Computed values

crystal  space group  method  formation energy [eV/atom]
Sc6Cs3S10  Pm  r2SCAN+rVV10  -2.05
W12Y11SiO48  P1  HSE06 hybrid DFT  -2.65